DFT results

bare TiN(100) slab, reaction Ru(EtCp)(NC4H4) → C11H12NRu* + H* (by C-H scission, on the surface's metal atoms; Ru(EtCp)(NC4H4) = (ethylcyclopentadienyl)(pyrrolyl)ruthenium) at a full inhibitor layer of bis(dimethylamino)dimethylsilane (bound by SiMe2(NMe2)2 → SiC4H12N* + C2H6N*; 1.1 per nm²), less one molecule per cell,, 1.78 nm² periodic slab model by optB88-vdW//r²SCAN+rVV10 (remark: not checked against measurements) → transition-state energy (relative to the separated reactants) -0.83 eV, activation barrier (from the adsorbed state) 1.85 eV, shift of the transition-state energy by the inhibitor (inhibited less uninhibited surface, each at its best site) -0.25 eV
wurtzite CoO(0001) with 5.7 bridging OH per nm² (a model of native cobalt oxide), reaction O-H* + Hf(NMe2)4 → O-Hf(NMe2)3* + HNMe2 (Hf(NMe2)4 = tetrakis(dimethylamido)hafnium) at a full inhibitor layer of 3-hexyne (bound by hexyne + H* → C6H11*; 2.8 per nm²), less one molecule per cell,, 1.40 nm² periodic slab model by optB88-vdW//r²SCAN+rVV10 (remark: not checked against measurements; the top may be a constrained point on the way into the layer; this method nearly closes the oxide's gap) → transition-state energy (relative to the separated reactants) -0.45 eV